- hexagonal TiMoTe4 (P-6m2, No. 187): r²SCAN+rVV10 lattice parameter a 3.641 angstrom, unit-cell parameter c 13.97 angstrom, mass density 6.776 g/cc, average nearest-neighbor distance ⟨dNN⟩ 2.751 angstrom
- rhombohedral Y2Sc2AlN5 (R3m, No. 160): DFT (r2SCAN) lattice parameter a 3.248 angstrom, unit-cell parameter c 39.55 angstrom, mass density 5.029 g/cc, average nearest-neighbor distance ⟨dNN⟩ 2.273 angstrom
- orthorhombic LaMn2Ge2N (Cmmm, No. 65), biaxially strained by +2% in the (001) plane: DFT (PBEsol) lattice parameter a 5.759 angstrom, b lattice parameter 5.769 angstrom, unit-cell parameter c 5.447 angstrom, mass density 7.488 g/cc, average nearest-neighbor distance ⟨dNN⟩ 2.303 angstrom, minimum distance from La to its nearest neighbors 2.724 angstrom
- monoclinic Nb6C2ON3 (Cm, No. 8), biaxially strained by -1.2% in the (001) plane: DFT (r2SCAN) lattice parameter a 10.43 angstrom, b lattice parameter 5.787 angstrom, unit-cell parameter c 5.228 angstrom, mass density 7.673 g/cc, average nearest-neighbor distance ⟨dNN⟩ 2.082 angstrom, minimum distance from C to its nearest neighbors 2.072 angstrom
- Pt3Al (Pm-3m), -0.75% uniaxial strain along [111]: DFT (r2SCAN) lattice parameter a 3.885 angstrom, mass density 17.33 g/cc, average nearest-neighbor distance ⟨dNN⟩ 2.738 angstrom, minimum distance from Pt to its nearest neighbors 2.738 angstrom, maximum distance from Pt to its first-shell neighbors 2.756 angstrom, mean transverse strain ε_trans 0.222 % [measured: unstrained Pt3Al (Cu3Au type, Pm-3m): a = 3.876 Å; unstrained Pt3Al (phase not stated): density 17.453 g/cm³ (X-ray)]
- InAl3As2Sb2 (R3m), +3% biaxial strain in the (0001) plane: hybrid DFT (HSE06) lattice parameter a 4.394 angstrom, unit-cell parameter c 41.21 angstrom, mass density 4.259 g/cc, average nearest-neighbor distance ⟨dNN⟩ 2.604 angstrom, minimum distance from As to its nearest neighbors 2.458 angstrom, maximum distance from As to its first-shell neighbors 2.676 angstrom
- MgSnP2O8 (C2/m), -1.5% biaxial strain in the (100) plane: DFT (r2SCAN) lattice parameter a 7.994 angstrom, b lattice parameter 5.186 angstrom, unit-cell parameter c 6.459 angstrom, mass density 4.130 g/cc, average nearest-neighbor distance ⟨dNN⟩ 1.605 angstrom, minimum distance from Mg to its nearest neighbors 1.969 angstrom
- orthorhombic Li3RhO4 (Cmmm, No. 65), biaxially strained by +1% in the (010) plane: hybrid DFT (HSE06) lattice parameter a 5.977 angstrom, b lattice parameter 7.868 angstrom, unit-cell parameter c 3.010 angstrom, mass density 4.405 g/cc, average nearest-neighbor distance ⟨dNN⟩ 1.940 angstrom, minimum distance from Li to its nearest neighbors 1.973 angstrom
- tetragonal LiAgGa2Te4 (I-4, No. 82): DFT (r2SCAN) lattice parameter a 6.363 angstrom, unit-cell parameter c 11.98 angstrom, mass density 5.234 g/cc, average nearest-neighbor distance ⟨dNN⟩ 2.670 angstrom
- Cu3Si2 (R-3m): DFT (r2SCAN) lattice parameter a 2.681 angstrom, unit-cell parameter c 29.39 angstrom, mass density 6.719 g/cc, average nearest-neighbor distance ⟨dNN⟩ 2.467 angstrom
- rhombohedral ordered Sn0.4Si0.1Ge0.5 (R3m, No. 160), at a pressure of 2 GPa: DFT (r2SCAN) lattice parameter a 4.201 angstrom, unit-cell parameter c 51.86 angstrom, mass density 5.444 g/cc, average nearest-neighbor distance ⟨dNN⟩ 2.514 angstrom, minimum distance from Ge to its nearest neighbors 2.381 angstrom, maximum distance from Ge to its first-shell neighbors 2.594 angstrom
- rhombohedral LiAgPb2I6 (R3, No. 146): DFT (r2SCAN) lattice parameter a 7.867 angstrom, unit-cell parameter c 21.40 angstrom, mass density 5.606 g/cc, average nearest-neighbor distance ⟨dNN⟩ 3.048 angstrom, minimum distance from I to its nearest neighbors 2.979 angstrom, maximum distance from I to its first-shell neighbors 3.267 angstrom
- WTiMoS6 (P3m1): r²SCAN+D3(BJ) lattice parameter a 3.217 angstrom, unit-cell parameter c 18.25 angstrom, mass density 5.281 g/cc, average nearest-neighbor distance ⟨dNN⟩ 2.408 angstrom
- tetragonal Mg2ScPd3 (P4/mmm, No. 123): DFT (r2SCAN) lattice parameter a 3.252 angstrom, unit-cell parameter c 9.366 angstrom, mass density 6.919 g/cc, average nearest-neighbor distance ⟨dNN⟩ 2.772 angstrom
- orthorhombic InAl5PAs5 (Pmm2, No. 25), at a pressure of 8 GPa: DFT (r2SCAN) lattice parameter a 3.919 angstrom, b lattice parameter 3.928 angstrom, unit-cell parameter c 16.63 angstrom, mass density 4.252 g/cc, average nearest-neighbor distance ⟨dNN⟩ 2.384 angstrom, minimum distance from P to its nearest neighbors 2.322 angstrom
- monoclinic Au2Al2Se3Te (C2, No. 5), at a pressure of 2 GPa: DFT (r2SCAN) lattice parameter a 12.44 angstrom, b lattice parameter 5.998 angstrom, unit-cell parameter c 5.984 angstrom, mass density 6.846 g/cc, average nearest-neighbor distance ⟨dNN⟩ 2.443 angstrom, minimum distance from Se to its nearest neighbors 2.378 angstrom